compound  case  functional  remark  result
polar o-Hf0.5Zr0.5O2 with 3.12% of the cations replaced by Ca and 1.56% of the O sites left vacant as compensation  biaxially strained (-2%) (111) film, single Zr16Hf15CaO63 SQS, coherent polarization reversal through the tetragonal structure  r2SCAN+rVV10  the tetragonal structure is distorted  cell volume per cation at the saddle point 33.29 Å3; calculated VBM–CBM gap (at the transition state) 4.26 eV
wurtzite ZnO with Mg on 25% of the cation sites, with the dopants filling adjacent basal planes in turn  stress-free, Zn36Mg12O48 cell  r2SCAN+rVV10  -  V per cation 23.43 Å3; c/a ratio 1.592; mean internal coordinate u 0.3830
tetragonal (P42/nmc) HfO2 co-doped with 3.12 at.% Lu and 3.12 at.% Nb (cation basis)  relaxed lattice parameters and positions (zero stress), one Hf30LuNbO64 SQS, no configurational averaging  r2SCAN+rVV10  -  V per cation 33.04 Å3
wurtzite GaN with In on 33.3% of the cation sites  (0001) film at -3% biaxial strain, one quasi-random Ga32In16N48 cell, lowest unconstrained path found for polarization reversal in 48 formula units  r2SCAN+rVV10  -  cell volume per cation at the saddle point 24.97 Å3; lattice parameter ratio c/a of the transition-state structure 1.765; calculated VBM–CBM gap (at the transition state) 1.32 eV
polar orthorhombic (Pca21) ZrO2 with In on 12.5% of the cation sites and Ta on 12.5% of the cation sites  stress-free, one quasi-random Zr24In4Ta4O64 cell  r2SCAN+rVV10  -  V per cation 33.70 Å3; mean polar shift of the anions from ideal fluorite positions 0.283 Å
Zn-Ta codoped zincblende GaN with 33.3% and 16.7% of the cations replaced, respectively  relaxed lattice parameters and positions (zero stress), one Ga24Zn16Ta8N48 SQS, no configurational averaging  r2SCAN+rVV10  -  V per cation 24.00 Å3
polar orthorhombic ZrO2 (space group 29) with a cation-site Te fraction of 3.12%  zero stress, one Zr31TeO64 SQS supercell, coherent switching path through the t-phase  r2SCAN+rVV10  -  cell volume per cation at the saddle point 34.14 Å3; calculated VBM–CBM gap (at the transition state) 3.68 eV
wurtzite AlN with 16.7% Mg and 16.7% Zr on the cation sublattice  relaxed lattice parameters and positions (zero stress), one Al32Mg8Zr8N48 SQS, no configurational averaging  r2SCAN+rVV10  -  V per cation 22.95 Å3; c/a ratio 1.554; mean internal coordinate u 0.3905